First-principles data

| formula | symmetry | case | functional | remark | result | observed |
|---|---|---|---|---|---|---|
| lithium fluoride (LiF) | - | - | PBEsol+D3(BJ) | doubtful | reciprocal of the direction-averaged inverse hole effective mass 2.292 mₑ | - |
| boron nitride (BN) | F-43m, #216 | +2% (111) biaxial strain | LDA | - | reciprocal of the direction-averaged inverse hole effective mass 0.566 mₑ; elastic strain energy 14.10 meV per atom; average in-plane stress (σxx + σyy)/2 (tensile > 0) 20.35 GPa | - |
| KAs4O6Br | P6/mmm | on the lattice of KAs4O6Cl | LDA | doubtful | reciprocal of the direction-averaged inverse hole effective mass 1.357 mₑ | - |
| ilmenite-type magnesium metagermanate | - | at 4 GPa | BLYP | - | reciprocal of the direction-averaged inverse hole effective mass 1.964 mₑ | - |
| cadmium lead fluoride (Cd3PbF8) | Pm-3m, #221 | - | PBE | - | reciprocal of the direction-averaged inverse hole effective mass 2.376 mₑ; G_Hill 21.72 GPa; Young's modulus (Voigt–Reuss–Hill average) 60.08 GPa; highest phonon frequency at q = 0 for the cell used in the calculation 366.8 cm-1; ΔH_mix relative to PbF2 (Fm-3m) and CdF2 (Fm-3m) 13.13 meV per atom; Poisson's ratio (Hill) 0.383 | - |
| half-Heusler titanium nickel tin | - | at 5 GPa | PBE | - | reciprocal of the direction-averaged inverse hole effective mass 0.921 mₑ | - |
| InGaN2 | P-4m2 | - | MS2 | doubtful: the gap is so narrow that the bands may be inverted | reciprocal of the direction-averaged inverse hole effective mass 0.089 mₑ | - |
| KTaO3 | Pm-3m | -3.6% biaxial strain in the (001) plane, other dimensions held | PBEsol | doubtful | reciprocal of the direction-averaged inverse hole effective mass 1.369 mₑ | - |
| fluorite CdF2 | Fm-3m | at 9 GPa | r2SCAN | - | reciprocal of the direction-averaged inverse hole effective mass 2.875 mₑ | - |
| zinc germanium nitride (ZnGeN2) | R-3m, #166 | - | PBEsol | - | reciprocal of the direction-averaged inverse hole effective mass 0.619 mₑ; G_Hill 101.6 GPa; Young's modulus (Voigt–Reuss–Hill average) 263.6 GPa; elastic stiffness constant C11 446.1 GPa; elastic stiffness constant C12 127.7 GPa | - |
| Li8Se3S | Pm-3m, #221 | - | r²SCAN+rVV10 | - | reciprocal of the direction-averaged inverse hole effective mass 0.632 mₑ | - |
| zincblende boron phosphide | F-43m, #216 | at 5 GPa | PBEsol | - | reciprocal of the direction-averaged inverse hole effective mass 0.278 mₑ; G_Hill 169.8 GPa; Young's modulus (Voigt–Reuss–Hill average) 391.4 GPa; elastic stiffness constant C11 368.4 GPa; elastic stiffness constant C12 97.34 GPa | BP (F-43m) at ambient pressure: shear modulus = 136 GPa, Young's modulus = 324 GPa; BP (cubic, F-43m) at ambient pressure: C11 = 315 GPa (single crystal, 298 K); BP (zincblende, F-43m) at ambient pressure: C12 = 100 GPa (298 K, Brillouin scattering) |